clean 2×1-reconstructed Si(001) surface with one Ga atom at the nearest like surface site to which the reaction site is not bonded, reaction BH3(g) → BH2* + H* (dissociative adsorption) at the two atoms of one dimer (bare Si and bare Si), 2.36 nm² cell | HSE06-D3(BJ)//r2SCAN+rVV10 (remark: not checked against measurements) | adsorption energy before reaction (negative if bound): -2.16 eV | reaction energy (from the separated reactants to the product): -2.10 eV